r2SCANh gives GaAs (gallium monoarsenide) a highest Γ-point phonon frequency including LO-TO splitting of 292 cm⁻¹ and a longitudinal optical phonon frequency at the Γ point of 292 cm⁻¹. Experimentally, it has a zone-centre LO phonon of 36.7 meV (zincblende).
HSE06+D3 gives scheelite-type lead molybdenum oxide (remark: D3 may have made this false) a highest Γ-point phonon frequency including LO-TO splitting of 930 cm⁻¹.
r2SCAN+D3 predicts that Sc3CrO6 (R-3, No. 148) (remark: with HSE06's ε∞) has a highest Γ-point phonon frequency including LO-TO splitting of 764 cm⁻¹.
HSE06+D3 gives cubic lead difluoride a highest Γ-point phonon frequency including LO-TO splitting of 333 cm⁻¹ and a longitudinal optical phonon frequency at the Γ point of 333 cm⁻¹. Experimentally, it has a zone-centre LO phonon of 337 cm⁻¹ (β).
optB86b-vdW predicts that Ti2InC (P63/mmc, No. 194) (remark: the same as without the splitting, since it is a metal in optB86b-vdW) has a highest Γ-point phonon frequency including LO-TO splitting of 637 cm⁻¹.
r2SCAN+D3 predicts that chalcopyrite zinc germanium diphosphide (I-42d, No. 122) has a highest Γ-point phonon frequency including LO-TO splitting of 409 cm⁻¹.
r2SCAN+rVV10 predicts that AlN (aluminium nitride) has a highest Γ-point phonon frequency including LO-TO splitting of 928 cm⁻¹. Experiment gives AlN (P63mc) a zone-centre LO phonon of 890 cm⁻¹ (hexagonal, single crystal, A1, infrared spectroscopy).
revPBE gives γ-copper monochloride a highest Γ-point phonon frequency including LO-TO splitting of 161 cm⁻¹ and a longitudinal optical phonon frequency at the Γ point of 161 cm⁻¹. Measurements on CuCl (F-43m) find a zone-centre LO phonon of 216 cm⁻¹.
optB88-vdW predicts that Ti2AlC MAX phase (remark: the same as without the splitting, since it is a metal in optB88-vdW) has a highest Γ-point phonon frequency including LO-TO splitting of 637 cm⁻¹.
r2SCAN, harmonic gives orthorhombic caesium sulphate a highest Γ-point phonon frequency including LO-TO splitting of 1152 cm⁻¹.
r2SCAN meta-GGA predicts that V2GeC (P63/mmc) (remark: the same as without the splitting, since it is a metal in r²SCAN) has a highest Γ-point phonon frequency including LO-TO splitting of 665 cm⁻¹.
B3LYP gives Mg3Al2Si3O12 (Ia-3d, No. 230) a highest Γ-point phonon frequency including LO-TO splitting of 1058 cm⁻¹.
vdW-DF3-opt2 predicts that fluorite europous fluoride (remark: the same as without the splitting, since it is a metal in vdW-DF3-opt2) has a highest Γ-point phonon frequency including LO-TO splitting of 281 cm⁻¹. When EuF2 (Fm-3m) is measured, the zone-centre LO phonon is 347 cm⁻¹ (fluorite, 298 K).
HSEsol predicts that cubic zinc(II) sulfide has a highest Γ-point phonon frequency including LO-TO splitting of 353 cm⁻¹ and a longitudinal optical phonon frequency at the Γ point of 353 cm⁻¹. In experiments on it, the zone-centre LO phonon is 352 cm⁻¹ (cubic, 300 K).
r2SCAN+D4 gives cubic dimagnesium silicide a highest Γ-point phonon frequency including LO-TO splitting of 357 cm⁻¹ and a longitudinal optical phonon frequency at the Γ point of 357 cm⁻¹. In experiments on it, the zone-centre LO phonon is 350 cm⁻¹ (300 K, free-carrier Drude term subtracted, dispersive Fourier reflection spectroscopy).
vdW-DF3-opt2 gives V2AlC MAX phase (P63/mmc) (remark: the same as without the splitting, since it is a metal in vdW-DF3-opt2) a highest Γ-point phonon frequency including LO-TO splitting of 707 cm⁻¹.
r2SCAN+D3 predicts that chalcostibite copper antimony disulphide has a highest Γ-point phonon frequency including LO-TO splitting of 351 cm⁻¹.
vdW-DF2 predicts that EuPd2Si2 (I4/mmm, No. 139) (remark: the same as without the splitting, since it is a metal in vdW-DF2) has a highest Γ-point phonon frequency including LO-TO splitting of 312 cm⁻¹.
DFT-LDA gives Be (beryllium) (P63/mmc, No. 194) (remark: the same as without the splitting, since it has no polar mode) a highest Γ-point phonon frequency including LO-TO splitting of 715 cm⁻¹.
B3LYP predicts that HoPO4 (holmium(III) phosphate) (I41/amd, No. 141) has a highest Γ-point phonon frequency including LO-TO splitting of 1180 cm⁻¹.
HSE06 hybrid DFT gives GdFeO3 (Pnma) a highest Γ-point phonon frequency including LO-TO splitting of 665 cm⁻¹.
PBE+D3 predicts that tetragonal yttrium(III) phosphate has a highest Γ-point phonon frequency including LO-TO splitting of 1150 cm⁻¹.
revPBE+D3 gives pyrophanite (manganese metatitanate) (R-3, No. 148) (remark: D3 may have made this false) a highest Γ-point phonon frequency including LO-TO splitting of 672 cm⁻¹.
PBEsol+U, on the crystal relaxed again in that, with a U of 2.8 eV on Cr predicts that CuCrO2 (R-3m) has a highest Γ-point phonon frequency including LO-TO splitting of 744 cm⁻¹.
GGA-PBE gives Li3NiCoMnO6 (C2) a highest Γ-point phonon frequency including LO-TO splitting of 610 cm⁻¹.
r2SCAN+D4 gives scheelite-type calcium molybdenum oxide a highest Γ-point phonon frequency including LO-TO splitting of 920 cm⁻¹.
r2SCAN+D4 predicts that orthorhombic molybdic oxide has a highest Γ-point phonon frequency including LO-TO splitting of 1064 cm⁻¹.
GGA-PBEsol gives cubic cobaltous oxide (Fm-3m, No. 225) (remark: the same as without the splitting, since it is a metal in PBEsol) a highest Γ-point phonon frequency including LO-TO splitting of 372 cm⁻¹. As measured, it has a zone-centre LO phonon of 520 cm⁻¹ (rock-salt, neutron scattering).
r2SCAN meta-GGA gives vacancy-ordered double perovskite cesium hexaiodostannate(IV) a highest Γ-point phonon frequency including LO-TO splitting of 173 cm⁻¹.
r2SCAN+rVV10 predicts that CsCl-type thallous chloride has a highest Γ-point phonon frequency including LO-TO splitting of 169 cm⁻¹ and a longitudinal optical phonon frequency at the Γ point of 169 cm⁻¹. In experiments on TlCl (Pm-3m), the zone-centre LO phonon is 158 cm⁻¹ (infrared reflectivity oscillator fit).
r2SCAN+rVV10, harmonic gives PtSe2 (platinum(IV) selenide) (P-3m1, No. 164) (remark: the same as without the splitting, since it is a metal in r²SCAN+rVV10) a highest Γ-point phonon frequency including LO-TO splitting of 227 cm⁻¹.
SCAN predicts that α-sodium iridate (remark: the same as without the splitting, since it is a metal in SCAN) has a highest Γ-point phonon frequency including LO-TO splitting of 587 cm⁻¹.